First-principles data

Q: What does DFT (PBEsol) give for LiPd$_2$Al$_4$ in R-3m?
A: The formation enthalpy is -0.66 eV per atom.

Q: What does r2SCAN+rVV10 give for CaSn$_2$S$_4$ in Cmmm?
A: The formation enthalpy is -0.89 eV per atom.

Task: estimate the r2SCAN+rVV10 result for RhIrSe$_3$ in P2$_1$/c.
Answer: formation enthalpy -0.43 eV per atom

Q: What does r2SCAN+rVV10 give for BaSn2TeSe2 in P-3m1?
A: The formation enthalpy is -1.00 eV per atom.

Task: estimate the r2SCAN+U result for MnV$_5$O$_{12}$ in Pm.
Answer: formation enthalpy -2.36 eV per atom

Q: What does r2SCANh give for NaAu$_3$Ga$_4$S$_8$ in Pbam?
A: The formation enthalpy is -0.71 eV per atom.

Task: estimate the r2SCAN+rVV10 result for Zn2Ru5Te12 in Pmn21.
Answer: formation enthalpy -0.40 eV per atom

Task: estimate the DFT (r2SCAN) result for ZnAl in I4$_1$md.
Answer: formation enthalpy 0.08 eV per atom

Task: estimate the r2SCAN+U result for MgNi2O4 in P2/m.
Answer: formation enthalpy -1.58 eV per atom

Q: What does r2SCANh give for zinc diphosphide in Pna2$_1$?
A: The formation enthalpy is -0.34 eV per atom.
Experimentally, ZnP2 (phase not stated) has a formation enthalpy of -101.7 kJ/mol (298 K, relative to white phosphorus).

Task: estimate the DFT (r2SCAN) result for YNbN$_2$ in I4$_1$/amd.
Answer: formation enthalpy -1.47 eV per atom

Task: estimate the DFT (r2SCAN) result for Ba$_4$Ta$_6$O$_{19}$ in I23.
Answer: formation enthalpy -3.25 eV per atom

Q: What does DFT (r2SCAN) give for TmSiO in P63mc?
A: The formation enthalpy is -2.39 eV per atom.

Q: What does DFT (r2SCAN) give for CaMg$_5$Au in Cmcm?
A: The formation enthalpy is -0.29 eV per atom.

Task: estimate the DFT (r2SCAN) result for CdMnS2 in P3m1.
Answer: formation enthalpy -0.95 eV per atom

Task: estimate the DFT (r2SCAN) result for Cu2CoAlO4 in P-3m1.
Answer: formation enthalpy -1.70 eV per atom

Q: What does DFT (r2SCAN) give for cubic Laves phase YCo2 in Fd-3m?
A: The formation enthalpy is -0.08 eV per atom.

Task: estimate the r2SCAN+rVV10 result for Ba2OSe in Pnma.
Answer: formation enthalpy -2.58 eV per atom

Task: estimate the HSE06+D3 result for SnGeTeS in R3m.
Answer: formation enthalpy -0.25 eV per atom

Q: What does DFT (r2SCAN) give for Cd$_3$Te$_2$S in Cmc2$_1$?
A: The formation enthalpy is -0.64 eV per atom.

Task: estimate the DFT (r2SCAN) result for MgSi2O5 in Cmme.
Answer: formation enthalpy -3.01 eV per atom

Task: estimate the DFT (r2SCAN) result for Sr$_3$TiGeO$_7$ in I4mm.
Answer: formation enthalpy -2.99 eV per atom

Task: estimate the r2SCAN+U result for CoAl$_3$O$_6$ in R3.
Answer: formation enthalpy -2.83 eV per atom

Task: estimate the DFT (r2SCAN) result for LiSc$_3$Se$_4$ in R-3m.
Answer: formation enthalpy -1.82 eV per atom

Task: estimate the DFT (r2SCAN) result for Na$_3$LiBe$_2$F$_8$ in C2/m.
Answer: formation enthalpy -3.26 eV per atom

Task: estimate the DFT (r2SCAN) result for Y$_5$Cd$_2$Bi in I4/mcm.
Answer: formation enthalpy -0.47 eV per atom

Q: What does hybrid DFT (HSE06) give for Ca$_3$Mg$_3$Al$_4$C$_4$O$_4$ in R-3m?
A: The formation enthalpy is -1.35 eV per atom.

Task: estimate the DFT (r2SCAN) result for niobium oxide phosphate in Pna2$_1$.
Answer: formation enthalpy -2.65 eV per atom

Task: estimate the hybrid DFT (HSE06) result for MnGe$_7$O$_{16}$ in Cmmm.
Answer: formation enthalpy -1.69 eV per atom

Task: estimate the r2SCAN+U result for Mn$_3$CrO$_4$ in Cmmm.
Answer: formation enthalpy -1.90 eV per atom

Q: What does DFT (r2SCAN) give for KTaW$_2$Si$_6$N$_{12}$ in P-62m?
A: The formation enthalpy is -1.17 eV per atom.

Task: estimate the r2SCAN+rVV10 result for Hf2Sb3 in P4/nmm.
Answer: formation enthalpy -0.45 eV per atom